First-principles data

Compound & Symmetry & Method & Electronic density of states near the Fermi level (within about 0.2 eV) [states/eV per atom] & Average v$_{F}$ [10⁵ m/s] \\
\hline
B1-MoN & Fm-3m & optB88-vdW & 0.897 & 5.755 \\
Ge1 Ta1 & No. 119 & DFT (PBE) & 0.578 & 5.951 \\